At the r2SCAN level, V2AlB2 in Cmmm shows a density of electronic states g(E) within roughly 0.4 eV on either side of the Fermi level of 0.429 states/eV per atom, a spin polarisation near the Fermi level of 23.27 % and a maximum local spin moment of 1.014 μ_B.
According to r2SCAN, a W dopant on a Ti site in Ta3TiC4 in No. 221 (x_W = 25%) (remark: doubtful) has a density of electronic states g(E) within roughly 0.4 eV on either side of the Fermi level of 0.319 states/eV per atom.
According to PBE, a neutral Nb vacancy in NbSi2 in P3212 (27-atom cell) has a density of electronic states g(E) within roughly 0.4 eV on either side of the Fermi level of 0.333 states/eV per atom.
According to PBEsol, a neutral Si antisite on the Pd site (site 2 of 3) in PtPd5Si3 in No. 8 (periodic cell with 27 atoms) has a density of electronic states g(E) within roughly 0.4 eV on either side of the Fermi level of 0.240 states/eV per atom.
At the PBEsol level, Pd (remark: doubtful) shows a density of electronic states g(E) within roughly 0.4 eV on either side of the Fermi level of 1.627 states/eV per atom.
At the LDA level, ZrTiN2 in No. 166 shows a density of electronic states g(E) within roughly 0.4 eV on either side of the Fermi level of 0.412 states/eV per atom.
According to vdW-DF-cx, a W dopant on a Ti site (next to 6 N) in Ti2CN in No. 166 (x_W = 25%) has a density of electronic states g(E) within roughly 0.4 eV on either side of the Fermi level of 0.340 states/eV per atom.
According to rVV10, Se substituting for Te in B2CTe in R3m (1 in 7) has a density of electronic states g(E) within roughly 0.4 eV on either side of the Fermi level of 0.204 states/eV per atom.
At the PBE level, InAlAsSb in No. 160 shows a density of electronic states g(E) within roughly 0.4 eV on either side of the Fermi level of 0.449 states/eV per atom.
At the rev-vdW-DF2 level, an Al dopant on a Sn site in SnGeSe4 in No. 164 (site fraction 1/4) shows a density of electronic states g(E) within roughly 0.4 eV on either side of the Fermi level of 0.456 states/eV per atom.
At the PBEsol level, Bi substituting for Nb in a sheet of NbSSe (25% Bi) shows a density of electronic states g(E) within roughly 0.4 eV on either side of the Fermi level of 0.422 states/eV per atom.
According to r²SCAN+rVV10, TaNbW2S8 in P1 (remark: doubtful) has a density of electronic states g(E) within roughly 0.4 eV on either side of the Fermi level of 0.385 states/eV per atom.
According to SCAN, substitutional Au in Ag (site fraction 1/27) (remark: doubtful) has a density of electronic states g(E) within roughly 0.4 eV on either side of the Fermi level of 0.273 states/eV per atom.
According to GFN1-xTB (tight binding), an Al dopant on a Mo site (site 2 of 2) in NbWMo2Se8 in No. 156 (x_Al = 16.7%) has a density of electronic states g(E) within roughly 0.4 eV on either side of the Fermi level of 0.503 states/eV per atom.
At the PBEsol level, a nanosheet of WMoTe3S (remark: doubtful) shows a density of electronic states g(E) within roughly 0.4 eV on either side of the Fermi level of 0.260 states/eV per atom.
According to PBEsol, K6CSe in C2/m has a density of electronic states g(E) within roughly 0.4 eV on either side of the Fermi level of 0.630 states/eV per atom.
According to r2SCAN, TiNbSi4 in Amm2 has a density of electronic states g(E) within roughly 0.4 eV on either side of the Fermi level of 0.377 states/eV per atom.
At the rev-vdW-DF2 level, a neutral Se vacancy (site 2 of 4) in TaW3Se8 in P-6m2 (36-atom cell) shows a density of electronic states g(E) within roughly 0.4 eV on either side of the Fermi level of 0.220 states/eV per atom.
At the PBE level, Mn substituting for Mo (site 2 of 2) in WMoN2 in P3m1 (1 in 8) shows a density of electronic states g(E) within roughly 0.4 eV on either side of the Fermi level of 0.385 states/eV per atom, a spin polarisation near the Fermi level of 3.37 %, a net magnetic moment of the simulation cell (spin only) of 2.719 μ_B and a maximum local spin moment of 3.264 μ_B.
At the LDA level, a neutral B interstitial in CoPdTe4 in No. 10 ((001) biaxial strain ε = -1.6% (a {10-10} plane of the underlying hexagonal structure), 24 atoms per cell) shows a density of electronic states g(E) within roughly 0.4 eV on either side of the Fermi level of 0.481 states/eV per atom.
At the PW91 level, Pt4Ge3Si3 in No. 187 shows a density of electronic states g(E) within roughly 0.4 eV on either side of the Fermi level of 0.314 states/eV per atom.
At the PBEsol level, a Hf dopant on a Zr site (site 3 of 3) in Zr5Al2C3 in No. 12 (site fraction 1/15) shows a density of electronic states g(E) within roughly 0.4 eV on either side of the Fermi level of 0.346 states/eV per atom.
According to PBE, a neutral H interstitial in InAlNSb in No. 156 (periodic cell with 36 atoms) has a density of electronic states g(E) within roughly 0.4 eV on either side of the Fermi level of 0.244 states/eV per atom.
At the LDA level, Fe3Ni3Se8 in No. 2 shows a density of electronic states g(E) within roughly 0.4 eV on either side of the Fermi level of 0.840 states/eV per atom, a spin polarisation near the Fermi level of -12.49 % and a maximum local spin moment of 0.695 μ_B.